PET-OMat-S (machine-learned potential) gives Sc2InGa3Al6P12 in P1 a bulk modulus of 72 GPa. r2SCAN+rVV10 gives a neutral titanium-on-gallium antisite defect (Ti(Ga)) in YTi₂Ga₄ in I4/mmm, #139 (28-atom cell, μi = μi(pure element)) (remark: doubtful: it includes the strain energy of another functional's geometry) a formation energy of 1.31 eV. DFT (PBEsol) predicts that the (110) surface of MgHg2 in I4/mmm (8.3 Å film) has a density of states within about 0.2 eV of the Fermi level of 0.427 states/eV per atom. DFT-LDA gives a 2D form of ordered YCI₀.₅Br₀.₅ in Cm, #8 (1-layer-thick film) (remark: doubtful: it includes the strain energy of another functional's geometry) a formation energy of -1.18 eV per atom.